compound; space group; method; volume per atom [Å³/atom]
MgPd₃; Cmmm; PET-OMAD-S (machine-learned potential); 15